First-principles data

compound  space group  case  method  remark  atomic spin population (Voronoi partitioning) [electrons]
diamond cubic Si  Fd-3m  interstitial C next to interstitial C, charge -1, spin 1/2, about Cs symmetry, nucleus: Si with 4 Si at 2.32 to 2.36 Å, 3.14 Å from the atom with the most spin, mean of 2 alike  r2SCAN on HSE06 geometries  -  0.036
ZB gallium(III) arsenide  -  H_i-V_As pair, charge +1, spin 1/2, about Cs symmetry, nucleus: Ga with 4 As at 2.45 to 2.46 Å, 4.08 Å from the atom with the most spin  PBEsol on HSE06 geometries  this charge is never the stable one  0.024